DFT results

## low-density non-crystalline InGaZnO4 (mass density 5.53 g/cm³), O atom (bonded to 3 In and 1 Zn; 2.82 Å from the defect) at an O vacancy holding one H (charge -1; as H on metal; the missing O was bonded to 3 In and 1 Ga; nearest metals Ga at 2.0 Å, In at 2.2 Å, In at 2.3 Å, In at 2.7 Å and In at 3.0 Å)
r2SCAN results
remark: not checked against measurements; a learned potential made the glass; metals trap two of the electrons, and in HSE06 such forms are almost never as stable as charge +1; without the cell's charged background, about 0.2 eV higher per unit of positive charge; with the core hole its sign may differ
initial-state O 1s core-level binding energy shift relative to the O average in the defect-free film: 0.28 eV
O 1s BE shift (initial state only, same atom, defective minus pristine): -0.03 eV